DFT results

## SiF adlayer on the Si-terminated TiSi(210) surface (b < c < a), surface cell area 0.97 nm²
rev-vdW-DF2 results
remark: lies above a mixture of thinner and denser layers in rev-vdW-DF2
Φ at 4.1 adsorbates per nm²: 5.83 eV
mean Bader charge per adsorbate at 4.1 per nm²: -0.27 e

## the reaction Mo(CO)4* → Mo(CO)3* + CO* on Mo(321)
r2SCAN+rVV10//rev-vdW-DF2 results
remark: the same calculation in rev-vdW-DF2 missed its lab check
transition-state energy relative to the adsorbed reactant: 0.49 eV

## Ta at the Σ3 (111)[1-10] symmetric tilt grain boundary (coherent twin) in fcc Cu, substituting for Cu, 1.51 solute atoms per nm²
PBEsol + Landauer transport results
remark: the same calculation in r2SCAN missed its lab check on pure metals' clean boundaries; the solute hardly binds there; the solute's site lies off the boundary plane; may not be converged
impurity-induced excess boundary resistance (resistance × area): 0.375 fΩ m²
RA: 0.401 fΩ m²
mean electron reflection probability: 30.9 %
Landauer conductance per unit cross-sectional area: 0.7704 ×10¹⁵ S/m²

## amorphous In-Ga-O with In:Ga = 1:1, In atom (bonded to 6 O at 2.11 to 2.25 Å), pristine structure from quench run 1
HSE06 on r2SCAN geometries results
remark: such values missed their lab check, which had only other elements; a learned potential made the glass
¹¹⁵In quadrupolar coupling constant C_Q: -151 MHz